CdHgZr₂P₃Cl₃ (space group Cm, no. 8) by DFT (LDA) (remark: doubtful: it includes the strain energy of another functional's geometry) => E_mix (ref. Cd₂Zr₂P₃Cl₃ and Hg₂Zr₂P₃Cl₃, both C2/m) 1.394 meV per atom